Calculated properties

Formula  Space group  Case  Method  Resistivity times mean free path, ρλ (along c) [10⁻¹⁶ Ω m²]  Energy relative to the unstrained cell [meV/atom]  Uniaxial stress, positive in tension [GPa]
hexagonal tungsten carbide  P-6m2  +1.2% uniaxial strain along [0001]  GGA-PBE  26.32  4.053  10.34